Simulation summary

ReH7C2O5 (P-1) by r²SCAN+rVV10 shifted to the HSE06 gap -> direct optical absorption onset E_onset at 1 μm⁻¹ 4.83 eV, computed absorption onset relative to the band gap 0.07 eV, direct optical absorption onset E_onset at 10 μm⁻¹ 4.87 eV, direct absorption coefficient at 589 nm 0.00 per μm, theoretical maximum power conversion efficiency of a 0.5 μm thick solar cell from direct absorption 0.0 %
wurtzite BeS (P6₃mc) by r²SCAN shifted to the HSE06 gap -> direct optical absorption onset E_onset at 1 μm⁻¹ 6.40 eV, computed absorption onset relative to the band gap 1.75 eV, direct optical absorption onset E_onset at 10 μm⁻¹ 6.60 eV, direct absorption coefficient at 589 nm 0.00 per μm, theoretical maximum power conversion efficiency of a 0.5 μm thick solar cell from direct absorption 0.0 %
BaEr₂Si₃O₁₀ (P2₁/m) by r²SCAN shifted to the HSE06 gap (remark: 4f levels left out) -> direct optical absorption onset E_onset at 1 μm⁻¹ 7.14 eV, computed absorption onset relative to the band gap 0.50 eV, direct optical absorption onset E_onset at 10 μm⁻¹ 8.01 eV, direct absorption coefficient at 589 nm 0.00 per μm, theoretical maximum power conversion efficiency of a 0.5 μm thick solar cell from direct absorption 0.0 %
Tl₃La₂AcS₆ (C2/m) by r²SCAN+rVV10 shifted to the HSE06 gap -> direct optical absorption onset E_onset at 1 μm⁻¹ 3.43 eV, computed absorption onset relative to the band gap 0.75 eV, direct optical absorption onset E_onset at 10 μm⁻¹ 3.98 eV, direct absorption coefficient at 589 nm 0.00 per μm, theoretical maximum power conversion efficiency of a 0.5 μm thick solar cell from direct absorption 1.4 %
GaSI (Pca2₁) by r²SCAN+rVV10 shifted to the HSE06 gap -> direct optical absorption onset E_onset at 1 μm⁻¹ 3.25 eV, computed absorption onset relative to the band gap 0.03 eV, direct optical absorption onset E_onset at 10 μm⁻¹ 3.72 eV, direct absorption coefficient at 589 nm 0.00 per μm, theoretical maximum power conversion efficiency of a 0.5 μm thick solar cell from direct absorption 2.5 %
NaClF₂ (P6₃/mmc) by r²SCAN shifted to the HSE06 gap -> direct optical absorption onset E_onset at 1 μm⁻¹ 5.47 eV, computed absorption onset relative to the band gap 1.27 eV, direct optical absorption onset E_onset at 10 μm⁻¹ 6.83 eV, direct absorption coefficient at 589 nm 0.00 per μm, theoretical maximum power conversion efficiency of a 0.5 μm thick solar cell from direct absorption 0.0 %
Bi₇Ta₃O₁₈ (C2/m) by r²SCAN shifted to the HSE06 gap + spin-orbit coupling -> direct optical absorption onset E_onset at 1 μm⁻¹ 3.60 eV, computed absorption onset relative to the band gap 0.36 eV, direct optical absorption onset E_onset at 10 μm⁻¹ 4.03 eV, direct absorption coefficient at 589 nm 0.00 per μm, theoretical maximum power conversion efficiency of a 0.5 μm thick solar cell from direct absorption 0.9 %
AcBiCr₂O₆ (R3) by r²SCAN+U shifted to the HSE06 gap -> direct optical absorption onset E_onset at 1 μm⁻¹ 3.98 eV, computed absorption onset relative to the band gap 0.29 eV, direct optical absorption onset E_onset at 10 μm⁻¹ 4.21 eV, direct absorption coefficient at 589 nm 0.00 per μm, theoretical maximum power conversion efficiency of a 0.5 μm thick solar cell from direct absorption 0.1 %
CuMoO4 (P-1) by r²SCAN shifted to the HSE06 gap -> direct optical absorption onset E_onset at 1 μm⁻¹ 3.76 eV, computed absorption onset relative to the band gap 0.09 eV, direct optical absorption onset E_onset at 10 μm⁻¹ 4.07 eV, direct absorption coefficient at 589 nm 0.00 per μm, theoretical maximum power conversion efficiency of a 0.5 μm thick solar cell from direct absorption 0.4 %
C₁₆H₁₆BrNO (P2₁) by r²SCAN+rVV10 shifted to the HSE06 gap -> direct optical absorption onset E_onset at 1 μm⁻¹ 4.38 eV, computed absorption onset relative to the band gap 0.00 eV, direct optical absorption onset E_onset at 10 μm⁻¹ 4.38 eV, direct absorption coefficient at 589 nm 0.00 per μm, theoretical maximum power conversion efficiency of a 0.5 μm thick solar cell from direct absorption 0.0 %
K2Tl3Cl5 (C2/m) by r²SCAN+rVV10 shifted to the HSE06 gap -> direct optical absorption onset E_onset at 1 μm⁻¹ 3.38 eV, computed absorption onset relative to the band gap 0.07 eV, direct optical absorption onset E_onset at 10 μm⁻¹ 4.27 eV, direct absorption coefficient at 589 nm 0.00 per μm, theoretical maximum power conversion efficiency of a 0.5 μm thick solar cell from direct absorption 1.7 %
Cd₄SF₆ (P4₂/nmc) by r²SCAN shifted to the HSE06 gap -> direct optical absorption onset E_onset at 1 μm⁻¹ 3.42 eV, computed absorption onset relative to the band gap 0.04 eV, direct optical absorption onset E_onset at 10 μm⁻¹ 5.38 eV, direct absorption coefficient at 589 nm 0.00 per μm, theoretical maximum power conversion efficiency of a 0.5 μm thick solar cell from direct absorption 1.5 %
TlGaGeF₆ (C2) by r²SCAN shifted to the HSE06 gap -> direct optical absorption onset E_onset at 1 μm⁻¹ 5.75 eV, computed absorption onset relative to the band gap 0.12 eV, direct optical absorption onset E_onset at 10 μm⁻¹ 5.80 eV, direct absorption coefficient at 589 nm 0.00 per μm, theoretical maximum power conversion efficiency of a 0.5 μm thick solar cell from direct absorption 0.0 %
CsHfCl₅ (Immm) by r²SCAN+rVV10 shifted to the HSE06 gap -> direct optical absorption onset E_onset at 1 μm⁻¹ 4.85 eV, computed absorption onset relative to the band gap 0.26 eV, direct optical absorption onset E_onset at 10 μm⁻¹ 5.05 eV, direct absorption coefficient at 589 nm 0.00 per μm, theoretical maximum power conversion efficiency of a 0.5 μm thick solar cell from direct absorption 0.0 %
Ba5Se4S (Immm) by r²SCAN+rVV10 shifted to the HSE06 gap -> direct optical absorption onset E_onset at 1 μm⁻¹ 3.03 eV, computed absorption onset relative to the band gap 0.19 eV, direct optical absorption onset E_onset at 10 μm⁻¹ 3.30 eV, direct absorption coefficient at 589 nm 0.00 per μm, theoretical maximum power conversion efficiency of a 0.5 μm thick solar cell from direct absorption 4.1 %
C₆H₁₆Cl₂N₂O₃ (P2₁) by r²SCAN+rVV10 shifted to the HSE06 gap -> direct optical absorption onset E_onset at 1 μm⁻¹ 6.50 eV, computed absorption onset relative to the band gap 0.08 eV, direct optical absorption onset E_onset at 10 μm⁻¹ 7.96 eV, direct absorption coefficient at 589 nm 0.00 per μm, theoretical maximum power conversion efficiency of a 0.5 μm thick solar cell from direct absorption 0.0 %